First-principles data

Al1 As1 In2 Sb2 [P1] | r2SCAN | calculated energy band gap: 0.5 eV
Ni2 Sn1 Zr2 (100) [P4_2/mnm], 7.0 Å film | r2SCAN+rVV10 | DOS near EF (about ±0.2 eV): 0.794 states/eV per atom
Cu1 Ni2 Pd1 Sc4 [R-3m] | vdW-DF3-opt1 | DOS near EF (about ±0.4 eV): 0.732 states/eV per atom
Al1 Au2 Ti1 (110) [Fm-3m], 11.3 Å film | MACE-MPA-0 (machine-learned potential) | γ_surf: 1.1 J/m²
Ag1 Au2 Sr1 Zn2 [P-3m1] | HSE06 (remark: doubtful) | DOS near EF (about ±0.4 eV): 0.355 states/eV per atom
HfZrAg [P4/nmm], (100) surface, 4.6 Å film | HSE12 (remark: doubtful: it includes the strain energy of another functional's geometry) | γ_surf: 1.7 J/m²
barium orthotitanate (Ba2TiO4) [P2_1/c], sodium at the barium position (6-fold site), 1 in 8 | PBEsol (remark: doubtful: a label or description may not fit the structure that was computed) | mean dopant–neighbour distance over the 6 closest atoms: 2.710 Å
O4 Ra2 Zr1 (001) [I4/mmm], 13.8 Å film | HISS | calculated energy band gap: 4.1 eV
Cd2 S1 Se2 Zn1 [Cmc2_1], gallium at the zinc position, 1 in 6 | r2SCAN+D3(BJ) (remark: doubtful: it includes the strain energy of another functional's geometry) | ΔE_sub: 1.4 eV
face-centered cubic ruthenium metal (110), 16.0 Å film | PBEsol | γ_surf: 3.2 J/m²
Be1 S5 Zn4 (11-20) [R3m], 7.4 Å film | r2SCAN+D3(BJ)-ATM (remark: doubtful: it includes the strain energy of another functional's geometry) | γ_surf: 0.6 J/m²
Au1 Ca3 Pd2, (110) film, about 7 Å thick, with Cu for the outermost Au | PBEsol | mean nearest-neighbor separation: 2.925 Å | distance between the outermost atomic planes: 5.014 Å | substituent–host nearest-neighbor distance in the film: 2.880 Å
enargite-type copper selenophosphate, manganese at the copper position (site 2 of 2), 1 in 12 | SOGGA11 (remark: doubtful: the moment doesn't fit the electron count, so bands are partly filled on this k-mesh) | total spin moment per cell: 4.115 μB | largest single-site spin moment (m_max): 3.916 μB
Al1 Ga3 S1 Se3 [P3m1], antimony at the selenium position (site 6 of 6), 1 in 18 | r2SCAN+D3(BJ) | unit cell dimension a: 3.731 Å | lattice constant c: 31.76 Å | mean dopant–neighbour distance over the 3 closest atoms: 2.572 Å | relative change in mean atomic volume: 0.414 %
C3 Hf1 N3 Nb5 [P3m1], neutral missing carbon atom (site 3 of 3), 48-atom cell | vdW-DF3-opt1 | DOS near EF (about ±0.4 eV): 0.350 states/eV per atom
Pd6 Sb2 Si1 (10-10) [P-62m], 18.1 Å film | PBEsol | DOS near EF (about ±0.2 eV): 0.294 states/eV per atom
LiNbO3-type zinc metatitanate, tin at the titanium position, 1 in 8 | MS1 (remark: doubtful: it includes the strain energy of another functional's geometry) | ΔE_sub: 4.5 eV
Co1 Ge2 Ni3 Si2 Y2 [I2_12_12_1] | r2SCAN | average distance between Si and its 4 nearest neighbours: 2.319 Å
In1 Nb1 V4 [F-43m], neutral antisite niobium on the indium sublattice, 24-atom cell | LDA | DOS near EF (about ±0.4 eV): 1.199 states/eV per atom
Hf3Ti2W3C4 [P3m1], neutral C interstitial, 48-atom cell, from the pure elements | r2SCAN | formation energy E_f: -2.7 eV
Ga4 Mg2 Zn3 [Fmmm], copper at the gallium position, 1 in 16 | r2SCAN | DOS near EF (about ±0.4 eV): 0.307 states/eV per atom
Mg2AgGaSe4 [I-42m] | r2SCAN | calculated energy band gap: 2.0 eV
SrWF5 [C2/c] | BEEF-vdW | calculated highest occupied to lowest unoccupied eigenvalue gap: 0.000 eV
Ag5 Ba1 Zn2 (010) [Immm], 11.4 Å film | WC | workfunction: 3.3 eV